DFT results

amorphous InGaZnO_x (In/Ga/Zn molar ratio 5/1/6), In atom (bonded to 6 O at 2.10 to 2.37 Å), melt-quench model no. 1, without defects by r2SCAN with semicore states (remark: such values missed their lab check, which had only other elements; a learned potential made the glass) => quadrupole coupling C_Q of ¹¹⁵In -166 MHz
Cu2O (Pn-3m), As on Cu's site by r2SCAN with HSE06 band edges (remark: a charge may not be stable) => zero phonon line (hole capture at charge -1) 1.04 eV, relaxation energy (hole capture at charge -1) 0.06 eV, emission width at 300 K (hole capture at charge -1) 0.13 eV
the reaction SiCl2* → SiCl* + Cl* on Si-terminated CoSi2(111) by rev-vdW-DF2 (remark: not checked against measurements) => reaction energy (each species adsorbed separately) 0.04 eV
amorphous SiO2 film surface with an areal OH density of 4.1/nm², reaction Ru(tmm)(CO)3 → Ru(tmm)(CO)2* + CO (Ru(tmm)(CO)3 = tricarbonyl(trimethylenemethane)ruthenium) at a full inhibitor layer of (3-aminopropyl)triethoxysilane (bound by APTES + H* → SiC7H18NO2* + C2H6O; 1.4 per nm²), 1.45 nm² surface unit cell, gas-phase pressure of 10 Pa by transition-state theory on HSE06-D3(BJ)//r2SCAN+rVV10 (remark: not checked against measurements; from a constrained structure, not a true saddle; one patch of a glass that a learned potential made; other bonds change too; the slab has a lower form; with estimated vibrations) => log10 of the net rate per site in s⁻¹, ignoring competing reactions (150 °C) -21.9, log10 of the net rate per site in s⁻¹, ignoring competing reactions (250 °C) -18.0, log10 of the net rate per site in s⁻¹, ignoring competing reactions (350 °C) -15.4
Si3Ge (P-4m2) with P on 4.17% of the Si sites (1.5×10²¹ cm⁻³), ordered alloy, periodic array of neutral dopants, site beside 4 Si, at the undoped r2SCAN lattice, site symmetry -42m, no spin-orbit coupling by LAK on r2SCAN geometries (remark: the same calculation in HSE06 missed its lab check; another form is close in energy, and other methods may prefer it) => computed change in the band gap on doping (between the host-like band edges) 0.058 eV
Zn and Hf co-doped wurtzite AlN (16.7% and 16.7% of cation sites, respectively), (0001) layer biaxially strained by +1%, one Al32Zn8Hf8N48 quasirandom cell, no configurational averaging by LDA (remark: not checked against measurements) => static permittivity perpendicular to c (at fixed strain) 10.00, static permittivity along c (at fixed strain) 14.22
glassy InGaZnO4, O atom (bonded to 1 Ga and 2 Zn; 3.19 Å from the defect) at interstitial H (charge +1; as a hydroxyl; nearest metals In at 2.6 Å, Ga at 2.7 Å, Zn at 2.7 Å, Zn at 2.8 Å and Ga at 3.0 Å) by HSE06 on r2SCAN geometries (remark: such values missed their lab check; a learned potential made the glass) => quadrupole coupling C_Q of ¹⁷O 4.03 MHz
gas-phase dissociative electron attachment e⁻ + In(NMe2) → In + NMe2⁻ by B2GP-PLYP-D3(BJ)//ωB97X-D3(BJ) (remark: not checked against measurements) => thermochemical threshold energy at 0 K 2.10 eV
decomposition of adsorbed SiClN(C(CH3)(NCH3))(CH3) to adsorbed N,N'-dimethylacetamidinate and adsorbed SiCl over the Ru/Si-terminated (110) surface of RuSi in the CsCl structure, Me-amd: N,N'-dimethylacetamidinate by rev-vdW-DF2 => N-Si distance in the transition state (breaking bond) 2.70 Å, magnitude of the transition state's imaginary frequency (rigid slab) 65 cm-1, net Bader charge on the adsorbate in the transition state -0.27 e, zero-point correction to the forward barrier -0.02 eV
chlorine-covered silicon (110) surface, reaction H(g) + Cl* → HCl(g) (abstraction by a radical) at a surface Si atom, surface cell area 1.25 nm² by HSE06-D3(BJ)//r2SCAN+rVV10 with a ωB97M-V cluster correction (remark: not checked against measurements; includes the strain of a crowded layer) => adsorption energy before reaction (negative if bound) 0.03 eV, reaction energy (from the separated reactants to the separated products) -0.81 eV, reaction energy (from the separated reactants to the adsorbed products, before desorption) -1.03 eV, desorption energy of the gaseous product 0.23 eV
polar o-Hf0.5Zr0.5O2 with 3.12% of the cations replaced by Ce, stress-free, one SQS (Zr16Hf15CeO64), homogeneous switching, polar layers become spacers and spacers become polar by r2SCAN+rVV10 (remark: not checked against measurements) => energy of the reversed state relative to the start, with the dopants left in place -0.5 meV per formula unit, spontaneous polarization (half the charge switched along c) 52.7 μC/cm²
gaseous GeMe2(iPr), name: isopropyldimethylgermanium by ωB97X-D3(BJ) => shortest Ge-C distance (center to ligand) 1.966 Å, longest Ge-C distance (center to ligand) 1.981 Å, smallest C-Ge-C angle 109 degrees, largest C-Ge-C angle 110 degrees
Zn_Mo point defect in suspended monolayer 2H-MoTe2 by HSE06 (remark: not checked against measurements) => formation energy when neutral (from hcp Zn and bcc Mo) 3.34 eV
amorphous Al2O3 film surface with an areal OH density of 7.2/nm², reaction O-H* + acetone → O-(acetone·H)*, 1.11 nm² surface unit cell, gas-phase pressure of 10 Pa by transition-state theory on rev-vdW-DF2//r2SCAN+rVV10 (remark: this method missed its lab check on sticking probabilities; includes a surface proton's move; one patch of a glass that a learned potential made; the product can fall back, so it assumes a further step that takes 1 s; the slab has a lower form; with estimated vibrations) => log10 of the net rate per site in s⁻¹, ignoring competing reactions (150 °C) -17.6, log10 of the net rate per site in s⁻¹, ignoring competing reactions (250 °C) -17.2, log10 of the net rate per site in s⁻¹, ignoring competing reactions (350 °C) -16.9, log10 of the net rate per site in s⁻¹, ignoring competing reactions (450 °C) -16.7
(30-37)[1-210] symmetric tilt grain boundary in hcp Ru by RPBE (remark: not checked against measurements) => work of separation 4.45 J/m²
Sn on Se's site in free-standing monolayer InSe by rev-vdW-DF2 (remark: not checked against measurements) => formation energy when neutral (from α-Sn and solid Se) 2.41 eV